We ran LDA on Hf0.5Zr0.5O2 in the tetragonal P42/nmc phase with 9.38% yttrium and 9.38% vanadium substitution on the cation sublattice (zero external stress, random alloy modelled by one Hf13Zr13Y3V3O64 SQS) (remark: the same calculation in r2SCAN+rVV10 missed its lab check) and found that its mean static permittivity (at fixed strain) is 37.6, its lowest principal static permittivity (at fixed strain) is 25.2, its middle principal static permittivity (at fixed strain) is 37.5 and its highest principal static permittivity (at fixed strain) is 50.2.

When ZrO2 in the tetragonal P42/nmc phase with 3.12% silicon and 3.12% tin substitution on the cation sublattice (zero external stress, random alloy modelled by one Zr30SiSnO64 SQS) is calculated with r²SCAN (remark: the same calculation in r2SCAN+rVV10 missed its lab check), the mean static permittivity (at fixed strain) is 51.0, the lowest principal static permittivity (at fixed strain) is 18.8, the middle principal static permittivity (at fixed strain) is 64.6 and the highest principal static permittivity (at fixed strain) is 69.7.

We ran HSE06 on Mg-doped monoclinic Hf0.25Zr0.75O2 (P21/c) with Mg on 3.12% of cation sites and charge-compensating vacancies on 1.56% of O sites (zero external stress, random alloy modelled by one Zr24Hf7MgO63 SQS) and found that its mean static permittivity (at fixed strain) is 18.5, its lowest principal static permittivity (at fixed strain) is 15.7, its middle principal static permittivity (at fixed strain) is 19.2 and its highest principal static permittivity (at fixed strain) is 20.6.

We ran LDA on a (110) superlattice of perovskite BaTiO3 and BaSnO3 (1 and 1 cation planes in turn, stress-free, space group P4mm, pseudocubic axes a ≤ b, single domain at 0 K and fixed strain) (remark: the same calculation in r2SCAN+rVV10 missed its lab check) and found that its mean static permittivity is 27.3, its static permittivity normal to the layers is 29.9, its static permittivity along a is 29.9, its static permittivity along b is 29.9 and its static permittivity along c is 22.3.

When ZrO2 in the tetragonal P42/nmc phase with 6.25% germanium and 6.25% tin substitution on the cation sublattice (zero external stress, random alloy modelled by one Zr28Ge2Sn2O64 SQS) is calculated with HSE06 (remark: the same calculation in r2SCAN+rVV10 missed its lab check; the tetragonal cell is distorted, and is tetragonal only on average; the cell is held, and may deform if free; functionals disagree widely), the mean static permittivity (at fixed strain) is 30.5, the lowest principal static permittivity (at fixed strain) is 17.1, the middle principal static permittivity (at fixed strain) is 35.7 and the highest principal static permittivity (at fixed strain) is 38.7.

When (Sc, Mo) co-doped monoclinic HfO2 (P21/c) with 12.5% Sc and 6.25% Mo on the cation sites (zero external stress, random alloy modelled by one Hf26Sc4Mo2O64 SQS) is calculated with r²SCAN, the mean static permittivity (at fixed strain) is 19.4, the lowest principal static permittivity (at fixed strain) is 15.5, the middle principal static permittivity (at fixed strain) is 20.1 and the highest principal static permittivity (at fixed strain) is 22.5.

When polar orthorhombic (Pca21) ZrO2 with Zn on 6.25% of the cation sites and Mo on 6.25% of the cation sites (zero external stress, random alloy modelled by one Zr28Zn2Mo2O64 SQS) is calculated with LDA, the mean static permittivity (at fixed strain) is 26.9, the static permittivity along the long axis a (at fixed strain) is 22.7, the static permittivity along b (at fixed strain) is 29.2 and the static permittivity along the polar axis c (at fixed strain) is 28.8.

When the tetragonal P42/nmc phase of ZrO2 with Y (12.5% of cation sites) and Si (6.25% of cation sites), charge-balanced by vacancies on 3.12% of the O sublattice (zero external stress, random alloy modelled by one Zr26Y4Si2O62 SQS) is calculated with HSE06 (remark: the same calculation in r2SCAN+rVV10 missed its lab check; the tetragonal cell is distorted, and is tetragonal only on average), the mean static permittivity (at fixed strain) is 29.1, the lowest principal static permittivity (at fixed strain) is 24.5, the middle principal static permittivity (at fixed strain) is 28.1 and the highest principal static permittivity (at fixed strain) is 34.8.